Computed values

Compound & System & Method & Remark & Result \\
\hline
clean Cu2O(111) & ordered monolayer of the sulfonic acid C6H6O3S (R-SO3H → RSO3* + H*, R = phenyl, H* on a surface anion), areal density 4.84 nm⁻², 3-molecule supercell & optB88-vdW on rev-vdW-DF2 geometries & this kind of calculation missed its lab check; such changes were mostly too negative; a non-stoichiometric surface may be more stable; not every molecule is bonded to the surface; protons moved, so the layer isn't quite the equation's product; includes a rearrangement of the surface & ΔWF upon coating (vacuum-level offset, band bending not included) -2.11 eV \\
bare (0001) surface of α-Al2O3 & ordered monolayer of the carboxylic acid C12H24O2 (R-COOH → RCOO* + H*, R = undecyl, H* on a surface anion), areal density 3.41 nm⁻², 2-molecule supercell & BEEF-vdW on rev-vdW-DF2 geometries & this kind of calculation missed its lab check; such changes were mostly too negative & ΔWF upon coating (vacuum-level offset, band bending not included) -0.84 eV \\
clean (-111) surface of monoclinic ZrO2 & ordered monolayer of the alcohol C12H26O (R-OH → RO* + H*, R = dodecyl, H* on a surface anion), areal density 4.51 nm⁻², 2-molecule supercell & BEEF-vdW on rev-vdW-DF2 geometries & this kind of calculation missed its lab check; such changes were mostly too negative; protons moved, so the layer isn't quite the equation's product & ΔWF upon coating (vacuum-level offset, band bending not included) -1.40 eV \\
adsorbate-free W(110) surface & ordered monolayer of the sulfonic acid C8H18O3S (R-SO3H → RSO3* + ½ H2, R = octyl), areal density 4.72 nm⁻², 1-molecule supercell & optB88-vdW on rev-vdW-DF2 geometries & this kind of calculation missed its lab check; such changes were mostly too negative; noisy by about 0.05 eV & work function change upon coating -3.42 eV \\
clean (-111) surface of monoclinic HfO2 & ordered monolayer of the carboxylic acid C9H18O2 (R-COOH → RCOO* + H*, R = octyl, H* on a surface anion), areal density 2.29 nm⁻², 1-molecule supercell & r2SCAN+rVV10 on rev-vdW-DF2 geometries & this kind of calculation missed its lab check; such changes were mostly too negative & ΔWF upon coating (vacuum-level offset, band bending not included) -1.33 eV \\
adsorbate-free Mo(110) surface & ordered monolayer of the thiol C8H18S (R-SH → RS* + ½ H2, R = octyl), areal density 4.09 nm⁻², 2-molecule supercell & BEEF-vdW on rev-vdW-DF2 geometries & this kind of calculation missed its lab check; such changes were mostly too negative & work function change upon coating -1.80 eV \\
clean (001) surface of monoclinic WO3 & ordered monolayer of the phosphonic acid C6H7O3P (R-PO(OH)2 → RPO3H* + H*, R = phenyl, H* on a surface anion), areal density 3.69 nm⁻², 2-molecule supercell & rev-vdW-DF2 & this kind of calculation missed its lab check; such changes were mostly too negative; protons moved, so the layer isn't quite the equation's product & ΔWF upon coating (vacuum-level offset, band bending not included) -2.16 eV \\
bare Au(111) & ordered monolayer of the thiol C12H26S (R-SH → RS* + ½ H2, R = dodecyl), 3.92 molecules per nm², 2 per cell & r2SCAN+rVV10 on rev-vdW-DF2 geometries & this kind of calculation missed its lab check; without the metal adatoms that real thiolates bind; such changes were mostly too negative; without the herringbone reconstruction & work function change upon coating -1.33 eV \\
adsorbate-free Ru(0001) surface & ordered monolayer of the thiol C2H6S (R-SH → RS* + ½ H2, R = ethyl), areal density 5.29 nm⁻², 1-molecule supercell & rev-vdW-DF2 & this kind of calculation missed its lab check; such changes were mostly too negative & work function change upon coating -2.47 eV \\
bare Cu(111) & ordered monolayer of the phosphonic acid C12H24F3O3P (R-PO(OH)2 → RPO3H* + ½ H2, R = 12,12,12-trifluorododecyl), 3.64 molecules per nm², 1 per cell & BEEF-vdW on rev-vdW-DF2 geometries & this kind of calculation missed its lab check; such changes were mostly too negative & work function change upon coating 0.45 eV \\
H-passivated Si(111) surface with one H per top-layer Si & ordered monolayer of the alkene C8H8 (Si-H* + R-CH=CH2 → Si-CH2CH2R*, R = phenyl), areal density 3.13 nm⁻², 2-molecule supercell & r2SCAN+rVV10 on rev-vdW-DF2 geometries & this kind of calculation missed its lab check; such changes were mostly too negative & ΔWF upon coating (vacuum-level offset, band bending not included) -0.41 eV \\
(0001) plane of low quartz (α-SiO2) with a silanol number of 9.7 OH/nm² (all geminal) & ordered monolayer of the silanetriol C11H24O3Si (O-H* + R-Si(OH)3 → O-Si(OH)2R* + H2O, R = undec-10-enyl), areal density 3.25 nm⁻², 2-molecule supercell & r2SCAN+rVV10 on rev-vdW-DF2 geometries & this kind of calculation missed its lab check; such changes were mostly too negative; the silanes aren't cross-linked; includes a rearrangement of the surface & ΔWF upon coating (vacuum-level offset, band bending not included) -0.54 eV \\
adsorbate-free Ag(111) surface & ordered monolayer of the carboxylic acid C13H26O2 (R-COOH → RCOO* + ½ H2, R = dodecyl), areal density 4.63 nm⁻², 1-molecule supercell & optB88-vdW on rev-vdW-DF2 geometries & this kind of calculation missed its lab check; such changes were mostly too negative; noisy by about 0.05 eV & work function change upon coating -0.61 eV \\
adsorbate-free Co(0001) surface & ordered monolayer of the phosphonic acid C12H27O3P (R-PO(OH)2 → RPO3H* + ½ H2, R = dodecyl), areal density 3.81 nm⁻², 1-molecule supercell & optB88-vdW on rev-vdW-DF2 geometries & this kind of calculation missed its lab check; such changes were mostly too negative; noisy by about 0.05 eV & work function change upon coating -1.43 eV \\
bare anatase TiO2(101) & ordered monolayer of the sulfonic acid C6H6O3S (R-SO3H → RSO3* + H*, R = phenyl, H* on a surface anion), 5.17 molecules per nm², 2 per cell & optB88-vdW on rev-vdW-DF2 geometries & this kind of calculation missed its lab check; such changes were mostly too negative & ΔWF upon coating (vacuum-level offset, band bending not included) -1.35 eV \\
bare wurtzite ZnO(10-10) & ordered monolayer of the phosphonic acid C4H11O3P (R-PO(OH)2 → RPO3H* + H*, R = butyl, H* on a surface anion), areal density 2.39 nm⁻², 2-molecule supercell & rev-vdW-DF2 & this kind of calculation missed its lab check; such changes were mostly too negative; protons moved, so the layer isn't quite the equation's product & ΔWF upon coating (vacuum-level offset, band bending not included) -0.45 eV \\
bare Ir(111) & ordered monolayer of the carboxylic acid C19H38O2 (R-COOH → RCOO* + ½ H2, R = octadecyl), 4.49 molecules per nm², 2 per cell & optB88-vdW on rev-vdW-DF2 geometries & this kind of calculation missed its lab check; such changes were mostly too negative; noisy by about 0.05 eV & work function change upon coating -1.97 eV \\
clean TiN(100) & ordered monolayer of the alkyne C6H10 (R-C≡CH → RCC* + ½ H2, R = butyl), areal density 3.74 nm⁻², 1-molecule supercell & BEEF-vdW on rev-vdW-DF2 geometries & this kind of calculation missed its lab check; such changes were mostly too negative & work function change upon coating 0.60 eV \\
β-Si3N4(0001) substrate with 6.0 OH sites/nm² and 6.0 NH sites/nm² & ordered monolayer of the silanetriol C2H8O3Si (O-H* + R-Si(OH)3 → O-Si(OH)2R* + H2O, R = ethyl), areal density 4 nm⁻², 2-molecule supercell & optB88-vdW on rev-vdW-DF2 geometries & this kind of calculation missed its lab check; such changes were mostly too negative; the silanes aren't cross-linked & ΔWF upon coating (vacuum-level offset, band bending not included) -1.66 eV \\